Calculated properties

With r²SCAN0, we obtain for Ce3SnO8 (cerium tin oxide) (P4/mmm) a computed lowest direct bandgap of 3.681 eV. With GGA-PBEsol, we obtain for a sheet of SnSSe a computed lowest direct bandgap of 1.079 eV. Calculations on CaH2 (Fm-3m) (at 4.5 GPa) with TASK yield a computed lowest direct bandgap of 4.345 eV. Calculations on Cs2SeBr6 (Fm-3m) (+2.4% uniaxial strain along [111]) with PBE+D3 yield a computed lowest direct bandgap of 1.894 eV.